Sr4Al3Ge (space group Pmm2); r²SCAN; field gradient Vzz (Ge): 3.10 ×10²¹ V/m²; field gradient's asymmetry (Ge): 0.80; quadrupole coupling size (Ge): 14.7 MHz; highest NQR line (Ge): 2.32 MHz
Ni4Fe2Ca3 (space group C2/m); r²SCAN; mean Bader charge (Ca): 1.31 e; mean Bader charge (Fe): -0.20 e; mean Bader charge (Ni): -0.88 e
Zn3RhSr2 (space group Pmm2); r²SCAN; shear modulus: 21.7 GPa; Young's modulus: 56.4 GPa; Poisson ratio: 0.30; density: 5.44 g/cm³; hydrostatic bulk modulus: 45.2 GPa; universal anisotropy index: 0.18
Zr2BiP (space group R3m); r²SCAN; formation energy: -1.08 eV per atom
PdNi3Ti2ZrAs4 (space group Pm); r²SCAN; shear modulus: 64.7 GPa; Young's modulus: 169 GPa; Poisson ratio: 0.31; density: 7.43 g/cm³; hydrostatic bulk modulus: 144 GPa; universal anisotropy index: 0.13
V7Cr (space group I4/mmm); r²SCAN (remark: elastically unstable); density: 6.52 g/cm³
SrYGa (space group Pnma); r2SCAN+SOC; valence spin splitting: 0.00 meV; valence spin splitting coefficient α: 0.00 eV Å; conduction spin splitting: 0.00 meV; conduction spin splitting coefficient α: 0.00 eV Å
AlNi2Ti2Sb (space group I-42d); r²SCAN; elastic constant (C11): 254 GPa; elastic constant (C12): 84.0 GPa; elastic constant (C13): 82.0 GPa; elastic constant (C33): 248 GPa; elastic constant (C44): 82.6 GPa; elastic constant (C66): 82.3 GPa
ZnAg5Mg6 (space group P2/m); r²SCAN; colour CIELAB (L*): 92; colour CIELAB (a*): -2; colour CIELAB (b*): -2; colour CIELAB (C*): 3
MoSrSbO6 (space group P-31c); r2SCAN+U shifted to the HSE06 gap; refractive index at 589 nm (across c): 2.26; refractive index at 589 nm (along c): 2.05
Ga3FeFr4S8 (space group P1); r2SCAN+rVV10; field gradient Vzz (Fe): -1.23 ×10²¹ V/m²; field gradient's asymmetry (Fe): 0.20
MnZr3Hf3Te2 (space group P-62m); r²SCAN; nearest neighbours (Hf–Mn): 2.61 Å; nearest neighbours (Zr–Te): 2.98 Å
Hg3Te3SO12 (space group P-1); r2SCAN+rVV10; mean Bader charge (Hg): 1.18 e; mean Bader charge (Te): 2.40 e; mean Bader charge (S): 4.04 e; mean Bader charge (O): -1.23 e
CuPt4Y2Ge3 (space group P-4m2); r²SCAN; absorption of a small sphere in water (400 to 700 nm): 20 μm²/μm³; absorption of a small sphere in water (700 to 1350 nm): 6.9 μm²/μm³
CaNi4Al8 (space group I4/mmm); r²SCAN; elastic constant (C11): 278 GPa; elastic constant (C12): 56.3 GPa; elastic constant (C13): 51.5 GPa; elastic constant (C33): 260 GPa; elastic constant (C44): 74.8 GPa; elastic constant (C66): 86.1 GPa
V5RbTe8 (space group C2/m); HSE06; calculated band gap: 0.00 eV